Simulation summary

At the GGA-PBEsol level, Si<sub>2</sub>GeO<sub>6</sub> (C222, no. 21) (biaxially strained by +2.4% in the (100) plane, cell otherwise fixed) shows a mean nearest-neighbour (NN) spacing of 1.656 angstrom, a minimum first-shell distance around O of 1.638 angstrom and a maximum first-shell bond length around oxygen of 1.765 angstrom.

According to GGA-PBE, an atomically thin sheet of NbMoS<sub>4</sub> (ε<sub>biax</sub> = +2% in plane) has a mean nearest-neighbour (NN) spacing of 2.445 angstrom, an out-of-plane distance between the outermost atoms of 3.081 angstrom, a minimum first-shell distance around Nb of 2.471 angstrom and a maximum first-shell bond length around niobium of 2.498 angstrom.

At the GGA-PBEsol level, ordered SnS<sub>0.8</sub>Te<sub>0.2</sub> (I4/m, no. 87) (fixed Pb<sub>5</sub>S<sub>4</sub>Te cell) shows a mean nearest-neighbour (NN) spacing of 2.752 angstrom and an avg. NN distance at the Sn site (6 neighbors) of 3.012 angstrom.

According to GGA-PBE, HfSiO<sub>4</sub> (I-4, no. 82) (fixed GeSiO<sub>4</sub> cell) has a mean nearest-neighbour (NN) spacing of 1.681 angstrom and an avg. NN distance at the Hf site (4 neighbors) of 1.945 angstrom.

At the r2SCAN meta-GGA level, CdIn2SiO6 (P-6m2) (on the lattice of CdIn2GeO6) shows a mean nearest-neighbour (NN) spacing of 1.943 angstrom and an avg. NN distance at the Si site (5 neighbors) of 1.860 angstrom.

At the GGA-PBE level, an atomically thin sheet of ScSbSeTe<sub>2</sub> (uniaxial strain of +1% parallel to the shortest primitive vector) shows a mean nearest-neighbour (NN) spacing of 2.905 angstrom, an out-of-plane distance between the outermost atoms of 6.867 angstrom, a minimum first-shell distance around Sb of 2.962 angstrom, a maximum first-shell bond length around antimony of 3.076 angstrom and a lateral strain ε<sub>lat</sub> (in-plane) of -0.245 %.

At the GGA-PBE level, ordered AlP<sub>0.6</sub>As<sub>0.4</sub> (R3m, no. 160) (fixed Ga<sub>5</sub>P<sub>3</sub>As<sub>2</sub> cell) shows a mean nearest-neighbour (NN) spacing of 2.408 angstrom and an avg. NN distance at the Al site (4 neighbors) of 2.426 angstrom.

At the GGA-PBEsol level, HfWO5 (Pm) (-3% biaxial strain in the (010) plane, other dimensions held) shows a mean nearest-neighbour (NN) spacing of 1.887 angstrom and a minimum first-shell distance around W of 1.774 angstrom.

At the GGA-PBEsol level, Sr<sub>2</sub>GaNbO<sub>6</sub> (P4/mmm, no. 123) (+3.6% shear deformation between [100] and [001]) shows a mean nearest-neighbour (NN) spacing of 2.090 angstrom, a minimum first-shell distance around O of 1.943 angstrom and a maximum first-shell bond length around oxygen of 2.025 angstrom.

According to GGA-PBEsol, cubic CaRuO3 (Pm-3m) (on the lattice of SrRuO3) has a mean nearest-neighbour (NN) spacing of 2.118 angstrom and an avg. NN distance at the Ca site (12 neighbors) of 2.766 angstrom.

At the GGA-PBEsol level, Cu2GaAlS4 (I-4) (on the lattice of Cu2GaAlSe4) shows a mean nearest-neighbour (NN) spacing of 2.388 angstrom and an avg. NN distance at the S site (4 neighbors) of 2.406 angstrom.

At the DFT-LDA level, an atomically thin sheet of NbNI shows a mean nearest-neighbour (NN) spacing of 2.316 angstrom, an out-of-plane distance between the outermost atoms of 8.083 angstrom, a unit-cell parameter a of 3.317 angstrom and an avg. NN distance at the Nb site (3 neighbors) of 2.020 angstrom.

At the GGA-PBEsol level, CdHgPBr (Pmm2, no. 25) (uniaxially strained by +1.5% along [010], zero transverse strain) shows a mean nearest-neighbour (NN) spacing of 2.546 angstrom, a minimum first-shell distance around Br of 2.798 angstrom and a maximum first-shell bond length around bromine of 3.099 angstrom.

According to GGA-PBE, a sheet of SnWS4 has a mean nearest-neighbour (NN) spacing of 2.454 angstrom, an out-of-plane distance between the outermost atoms of 3.140 angstrom, a unit-cell parameter a of 3.361 angstrom, a cell length b of 6.396 angstrom and an avg. NN distance at the W site (6 neighbors) of 2.426 angstrom.

According to GGA-PBEsol, YLaSiGeO<sub>7</sub> (P1, no. 1) (biaxially strained by +3.6% in the (010) plane, cell otherwise fixed) has a mean nearest-neighbour (NN) spacing of 1.822 angstrom, a minimum first-shell distance around La of 2.405 angstrom and a maximum first-shell bond length around lanthanum of 2.615 angstrom.

At the DFT-LDA level, Pb<sub>5</sub>Ge<sub>2</sub>Si<sub>5</sub> (P3m1, no. 156) (fixed Sn<sub>5</sub>Ge<sub>2</sub>Si<sub>5</sub> cell) shows a mean nearest-neighbour (NN) spacing of 2.499 angstrom and an avg. NN distance at the Pb site (4 neighbors) of 2.739 angstrom.

According to GGA-PBE, WMnB<sub>8</sub> (P2/m, no. 10) (fixed CrMnB<sub>8</sub> cell) has a mean nearest-neighbour (NN) spacing of 1.775 angstrom and an avg. NN distance at the W site (12 neighbors) of 2.209 angstrom.

At the GGA-PBEsol level, ordered Hf<sub>0.75</sub>Ti<sub>0.25</sub>O<sub>2</sub> (Amm2, no. 38) (fixed Hf<sub>3</sub>ZrO<sub>8</sub> cell) shows a mean nearest-neighbour (NN) spacing of 2.008 angstrom and an avg. NN distance at the Ti site (4 neighbors) of 1.971 angstrom.

At the GGA-PBE level, YScO3 (P3m1) (on the lattice of LaScO3) shows a mean nearest-neighbour (NN) spacing of 2.183 angstrom and an avg. NN distance at the Y site (6 neighbors) of 2.374 angstrom.

According to GGA-PBEsol, AgAu<sub>2</sub> (Immm, no. 71) (biaxially strained by -4.5% in the (001) plane, cell otherwise fixed) has a mean nearest-neighbour (NN) spacing of 2.725 angstrom, a minimum first-shell distance around Au of 2.725 angstrom and a maximum first-shell bond length around gold of 2.893 angstrom.

At the GGA-PBE level, TaNb2Ru9 (P4/mmm) (-2.4% uniaxial strain along [110], other dimensions held) shows a mean nearest-neighbour (NN) spacing of 2.686 angstrom, a minimum first-shell distance around Ta of 2.686 angstrom and a maximum first-shell bond length around tantalum of 2.752 angstrom.

According to GGA-PBEsol, an atomically thin sheet of SnPtTe<sub>4</sub> has a mean nearest-neighbour (NN) spacing of 2.719 angstrom, an out-of-plane distance between the outermost atoms of 3.296 angstrom, a unit-cell parameter a of 3.989 angstrom, a cell length b of 6.956 angstrom and an avg. NN distance at the Te site (3 neighbors) of 2.798 angstrom.

At the DFT-LDA level, InAlAsSb (P3m1) (-3% uniaxial strain along [11-20], other dimensions held) shows a mean nearest-neighbour (NN) spacing of 2.562 angstrom, a minimum first-shell distance around As of 2.508 angstrom and a maximum first-shell bond length around arsenic of 2.599 angstrom.

According to GGA-PBEsol, Sn4STe3 (Pm) (on the lattice of Ge4STe3) has a mean nearest-neighbour (NN) spacing of 2.854 angstrom and an average first-shell bond length around the Sn site of 2.912 angstrom.

At the GGA-PBE level, MnCuCd2 (P4/mmm) (+2.4% biaxial strain in the (001) plane, other dimensions held) shows a mean nearest-neighbour (NN) spacing of 2.843 angstrom, a minimum first-shell distance around Mn of 2.940 angstrom and a maximum first-shell bond length around manganese of 3.170 angstrom.

According to GGA-PBEsol, SrSc<sub>2</sub>HfO<sub>6</sub> (Imm2, no. 44) (biaxially strained by +1.5% in the (001) plane, cell otherwise fixed) has a mean nearest-neighbour (NN) spacing of 2.071 angstrom, a minimum first-shell distance around Hf of 2.005 angstrom and a maximum first-shell bond length around hafnium of 2.091 angstrom.

At the GGA-PBEsol level, AlTaO4 (Pbcn) (+1.6% biaxial strain in the (010) plane, other dimensions held) shows a mean nearest-neighbour (NN) spacing of 1.914 angstrom, a minimum first-shell distance around Al of 1.911 angstrom and a maximum first-shell bond length around aluminum of 1.935 angstrom.

According to GGA-PBEsol, AuCu2I3 (P3m1) (+2.4% uniaxial strain along [11-20], other dimensions held) has a mean nearest-neighbour (NN) spacing of 2.626 angstrom, a minimum first-shell distance around I of 2.594 angstrom and a maximum first-shell bond length around iodine of 2.804 angstrom.

At the GGA-PBEsol level, CoIn<sub>3</sub> (P4<sub>2</sub>/mnm, no. 136) (biaxially strained by +1.5% in the (001) plane, cell otherwise fixed) shows a mean nearest-neighbour (NN) spacing of 2.611 angstrom, a minimum first-shell distance around Co of 2.610 angstrom and a maximum first-shell bond length around cobalt of 2.948 angstrom.

According to DFT-LDA, Cu3As (I-43d) (-2.25% uniaxial strain along [001], other dimensions held) has a mean nearest-neighbour (NN) spacing of 2.363 angstrom, a minimum first-shell distance around As of 2.359 angstrom and a maximum first-shell bond length around arsenic of 2.534 angstrom.

At the GGA-PBE level, willemite-II Si<sub>3</sub>N<sub>4</sub> (biaxially strained by +3% in the (111) plane, cell otherwise fixed) shows a mean nearest-neighbour (NN) spacing of 1.782 angstrom, a minimum first-shell distance around N of 1.778 angstrom and a maximum first-shell bond length around nitrogen of 1.802 angstrom.

According to GGA-PBEsol, ordered HgTe<sub>0.5</sub>S<sub>0.5</sub> (R-3m, no. 166) (fixed Pb<sub>2</sub>TeS cell) has a mean nearest-neighbour (NN) spacing of 3.032 angstrom and an avg. NN distance at the Hg site (6 neighbors) of 3.081 angstrom.